Calculated properties

compound	space group	case	theory	remark	result
Sc-O bond breaking by HCl(aq) in Sc2O3 modeled as a ScCl2(H2O)-OSc(OH)2(H2O) cluster	-	with 3 extra waters treated explicitly, 1 mol L⁻¹ preassembled etchant, metal first coordinates the incoming group	LC-ωPBE-D3(BJ)/SMD//B3LYP-D4	this method missed its lab check; includes the metal's uptake of water; the metal may hold too few waters; forms with a further bridge, which can be much lower, were left out	Gibbs energy of the reactant complex relative to the separated reactants (25 °C) -116.1 kJ/mol; Gibbs energy of the first transition state relative to the separated reactants (Sc-Cl forms, 25 °C) -100.8 kJ/mol; Gibbs energy of the intermediate relative to the separated reactants (with the bond whole and a new group other than water on the metal, 25 °C) -140.8 kJ/mol; Gibbs energy of the second transition state relative to the separated reactants (Sc-O breaks, 25 °C) -82.3 kJ/mol; Gibbs energy of the product complex relative to the separated reactants (25 °C) -107.6 kJ/mol
antipolar orthorhombic (Pbca) HfO2 with Si on 6.25% of the cation sites and Ce on 6.25% of the cation sites	-	stress-free, one quasi-random Hf28Si2Ce2O64 cell	r2SCAN+rVV10	not checked against measurements	energy relative to the polar Pca21 phase 13.0 meV per formula unit
AuAl2	Fm-3m	one B atom captured by the Au monovacancy, B adjacent to 8 Al	r2SCAN	-	shortest B-Al distance 2.46 Å; distance of B from the nearest ideal Au site (a vacated one) 0.00 Å
first intermediate in the aqueous cleavage of the Hf-O bond of Hf(OSiH3)2(OH)-OSiH3 (a cluster model of a silicate of Hf) by F⁻	-	3 further explicit waters, etchant at 1 mol/L, a path on which the metal first binds the new group; at this point: with the bond whole and a new group other than water on the metal	B3LYP-D4/C-PCM	-	Hf-O distance (bond to the leaving group) 2.046 Å; Hf-F distance (new bond) 2.036 Å; angle between the new bond and the bond to the leaving group 172 degrees
pristine α-quartz SiO2(0001) reconstructed to close the surface with siloxane bridges	-	reaction AlMe3 → AlMe2* + Me* (dissociative adsorption), simulation cell of area 1.44 nm²	rev-vdW-DF2//r2SCAN+rVV10	not checked against measurements	adsorption energy before reaction (negative if bound) -0.50 eV
surface reaction CoCl2(ads) → CoCl(ads) + Cl(ads) on Co/Si-terminated CoSi(100) initially covered with N(CH3)2 at 3.4 per nm²	-	A = 1.17 nm²	harmonic transition-state theory on RPBE//rev-vdW-DF2	-	log10 of the forward rate constant in s⁻¹ (200 °C) 9.1; log10 of the forward rate constant in s⁻¹ (300 °C) 9.8; log10 of the forward rate constant in s⁻¹ (400 °C) 10.3; log10 of the backward rate constant in s⁻¹ (300 °C, per site at unit coverages) 3.3; log10 of the reaction probability per collision from the gas (300 °C, if the layer doesn't block it) 0.0
In2O3 with an amorphous structure	-	O atom (bonded to 3 In at 2.05 to 2.21 Å), pristine, quenched model 7	LAK on r2SCAN geometries	such values missed their lab check; a learned potential made the glass	quadrupole coupling C_Q of ¹⁷O -4.74 MHz
V2N	P-31m	zinc replacing nitrogen, lowest-energy inequivalent site	PBEsol on r2SCAN geometries	not checked against measurements	solution energy (against bulk Zn and N2) 7.42 eV
AlN	-	molybdenum replacing aluminum, spin magnetic moments of 0 and 1 μB in charge states +3 and +2, respectively	r2SCAN + one-dimensional multiphonon theory with HSE06 coupling	other routes probably dominate; the repulsion is overstated; such values missed their lab check badly, and real capture can be far faster	direct multiphonon capture cross-section at 300 K (hole capture at charge +2) 9e-24 cm²
ordered Hf0.5Zr0.5O2	Pc	pair made of the oxygen self-interstitial and silicon replacing hafnium, polar orthorhombic phase, Hf and Zr in alternate (001) planes, charge -1, spin 1/2, about C1 symmetry, nucleus: O with 1 Si at 1.76 Å, 1 Hf at 2.18 Å and 1 Zr at 2.37 Å, 2.49 Å from the atom with the most spin	r2SCAN on HSE06 geometries	this charge is never the stable one; in a test radical the isotropic part was over 25% off the all-electron value	isotropic ¹⁷O hyperfine coupling a -13.7 MHz; axial ¹⁷O hyperfine coupling b (A∥ = a + 2b) -7.51 MHz
monoclinic HfO2	P21/c	W on Hf's site next to a vacancy of O, charge +1, spin 1/2, on the O site with 4 Hf at a mean 2.20 Å, about C1 symmetry, nucleus: W with 6 O at 1.94 to 2.21 Å, part of the defect and with the most spin	r2SCAN on HSE06 geometries	transition-metal guests' couplings missed their lab check; the orbital term is left out, and may be large; the isotropic part lacks core polarization; in a test radical the isotropic part was over 25% off the all-electron value	axial ¹⁸³W hyperfine coupling b (A∥ = a + 2b) -27.5 MHz
a-InGaZnO4 at a low density of 5.53 g/cm³	-	O atom (neighbours In at 2.07 Å (which has 4 O), In at 2.13 Å (5 O), In at 2.13 Å (5 O); 2.58 Å from the defect) at an O vacancy with one H 3.2 Å away (charge 0; as H on metal; the missing O was bonded to 3 In and 1 Ga; the metals nearest to the vacant site are In at 1.9 Å, Zn at 2.1 Å, In at 2.3 Å, Ga at 3.0 Å and Ga at 3.5 Å)	LAK on r2SCAN geometries	a learned potential made the glass; this form is never the stable one in HSE06	net s spin on the atom (in its PAW sphere) 0.010 electrons; net p spin on the atom (in its PAW sphere) 0.056 electrons
Si	-	pair made of vanadium at an interstitial site and substitutional gold, charge +2, spin 1, approx. C2v	HSE06	-	net spin on all the Au atoms -0.11 electrons; net spin on all the Si atoms -0.12 electrons; net spin on all the V atoms 2.23 electrons
α-In2Se3-structured AlGaS2Se monolayer ordered S-Al-Se-Ga-S from its bottom face	-	relative to the fourfold-metal-below polar form, a polar AbBaC stacking on its own relaxed lattice	LDA	not checked against measurements	energy relative to the polar form -14.90 meV per 5-atom cell
IrAl	Pm-3m	self-supporting film (orientation (110), thickness 5.08 nm), number of atomic layers: 24, T: 300 K, transport axis: [001]	r2SCAN	not checked against measurements	ballistic conductance per width 24.6 G₀/nm; ballistic conductance per cross-sectional area 0.376 ×10¹⁵ S/m²; ratio to the bulk's ballistic conductance per area 1.17; ratio to the bulk's conductivity (at the same constant relaxation time) 0.938
product complex of the gas-phase ligand exchange Pt(CH3)2(cod) + Al(N(CH3)2)3 → Pt(N(CH3)2)(CH3)(cod) + Al(N(CH3)2)2(CH3)	-	singlet; cod: 1,5-cyclooctadiene	ωB97X-D3(BJ)	-	Al-C distance (bond that the reaction forms) 1.98 Å; Al-C Mayer bond order (bond that the reaction forms) 1.18